With r²SCAN+U, we obtain for Sr7Mn4O15 [I4/mmm] (remark: without scattering by spins) an orientation-averaged κph at 300 K with all elements monoisotopic (Boltzmann transport, r2SCAN with a Hubbard U correction) of 8.31 W/(m·K).